Computed values

According to HSE06, At3Ca5P3Sr (space group Cm, monoclinic) (remark: doubtful: it includes the strain energy of another functional's geometry) has an alloy formation enthalpy from the R-3m parent compounds Sr2PAt and Ca2PAt of 3.516 meV atom⁻¹.